Within r2SCAN meta-GGA, tetragonal HfNi₄Ga₃ intermetallic (No. 123) is found to have a per-atom electron population of the occupied Hf(5d) states of 3.2, a hafnium 5d band centre (filled states only, Fermi level at zero) of -3.26 eV, a per-atom electron population of the occupied Ni(3d) states of 8.9, a nickel 3d band centre (filled states only, Fermi level at zero) of -2.26 eV, a per-atom electron population of the occupied Ga(4s) states of 1.1 and a gallium 4s band centre (filled states only, Fermi level at zero) of -7.61 eV.